{"compound": "Ba6RhSb2", "space_group": "P31m", "system": "neutral native Sb interstitial (Sb_i), 27-atom cell, from the pure elements", "method": "MACE-MPA-0 (machine-learned potential)", "E_f [eV]": -1.81}
{"compound": "PdPtGe", "space_group": "P63mc", "system": "neutral vacant Ge site (Va_Ge), 36-atom cell, from the pure elements", "method": "DFT (r2SCAN)", "E_f [eV]": 2.38}
{"compound": "In2AlP3", "space_group": "C222", "system": "neutral Al interstitial, 24-atom cell, from the pure elements", "method": "SCAN+rVV10", "remark": "doubtful: it includes the strain energy of another functional's geometry", "E_f [eV]": 3.76}
{"compound": "GaAl6P3As4", "space_group": "P-1", "system": "neutral antisite P on the As sublattice (P_As) (next to 5 Al and 1 Ga), 28-atom cell, from the pure elements", "method": "DFT (r2SCAN)", "E_f [eV]": -0.18}
{"compound": "LaPt2Ag3", "space_group": "P6/mmm", "system": "neutral Ag-on-Pt antisite, 36-atom cell, from the pure elements", "method": "PET-MAD-S 1.6 (machine-learned potential)", "E_f [eV]": 0.62}
{"compound": "Sn2Si4C5Ge", "space_group": "P2", "system": "neutral C vacancy (site 1 of 3), 24-atom cell, from the pure elements", "method": "hybrid DFT (HSE06)", "E_f [eV]": -1.13}
{"compound": "Ba2Pd4AuSb3", "space_group": "P-4m2", "system": "neutral Sb vacancy (5-fold site), 30-atom cell, from the pure elements", "method": "DFT-PBEsol", "E_f [eV]": 2.73}
{"compound": "Mg3Cd3STe5", "space_group": "P3m1", "system": "neutral vacant S site (Va_S), 48-atom cell, from the pure elements", "method": "PBEsol+D3(BJ)", "remark": "doubtful: it includes the strain energy of another functional's geometry", "E_f [eV]": 3.02}
{"compound": "Y2Cu3Si", "space_group": "Fmmm", "system": "neutral Cu vacancy (site 1 of 2), 36-atom cell, from the pure elements", "method": "hybrid DFT (HSE06)", "remark": "doubtful: it includes the strain energy of another functional's geometry", "E_f [eV]": 0.98}
{"compound": "Sr2Pd4CuGe3", "space_group": "P-4m2", "system": "neutral antisite Ge on the Pd sublattice (Ge_Pd) (site 3 of 3), 30-atom cell, from the pure elements", "method": "DFT-PBEsol", "remark": "doubtful: it relaxed to a cell whose proportions differ from the given one's by over 8%", "E_f [eV]": 0.24}
{"compound": "ordered MoS1.5Se0.5", "space_group": "Pmc21", "system": "neutral interstitial Cu (Cu_i), 24-atom cell, from the pure elements", "method": "DFT (LDA)", "remark": "doubtful: it includes the strain energy of another functional's geometry", "E_f [eV]": 0.93}
{"compound": "ordered CoGe0.375Si0.625", "space_group": "R3", "system": "neutral interstitial B (B_i), 64-atom cell, from the pure elements", "method": "MACE-MPA-0 (machine-learned potential)", "E_f [eV]": 2.33}